First-principles data

At the RPBE level, a selenium–carbon defect pair (SeS–CS) in 2H-molybdenum disulphide (C_3v-symmetric center with charge 0, 2H host at measured lattice parameters) shows a mean distance from C to 3 Mo neighbours (for the defect's C) of 2.021 Å.